HSE06 hybrid DFT gives the AuY₆Se₅ (010) surface (C2/m, #12) (12.1 Å film) a density of states within about 0.2 eV of the Fermi level of 0.321 states/eV per atom.